Calculated properties

harmonic transition-state theory on optB88-vdW//rev-vdW-DF2 run on conversion of adsorbed Hf(NH₂)F₂ to adsorbed Hf(HF)(NH)F on the Hf/N-terminated HfN(100) surface (remark: the same calculation in rev-vdW-DF2 missed its lab check on barriers; no saddle, and the path may rise further) finished: log10 of the forward rate constant in s⁻¹ (200 °C) = -14.7, log10 of the forward rate constant in s⁻¹ (300 °C) = -9.7, log10 of the forward rate constant in s⁻¹ (400 °C) = -6.1, log10 of the backward rate constant in s⁻¹ (300 °C) = 8.1
r2SCAN+rVV10 run on α-cristobalite SiO2(101) with 4.9 single silanols per nm², band of the rock of CH3 bonded to N (the 3rd highest in wavenumber of 3 such; 4 modes per cell) at the reacting site after the step O-H* + HfCp(NMe2)3 → O-Hf(C5H5)(NMe2)2* + HNMe2, 1.6 nm² cell (remark: the product may have lower forms) finished: share of the named motion in the band = 64 %